First-principles data

At the ωB97X-D3(BJ) level, gaseous VF5 (name: vanadium pentafluoride) shows a shortest distance from the central vanadium atom to a ligand fluorine atom of 1.697 angstrom, a longest V(center)–F(ligand) distance of 1.737 angstrom, a θ_min(F–V–F) of 90 deg and a ∠(F–V–F)_max of 180 deg.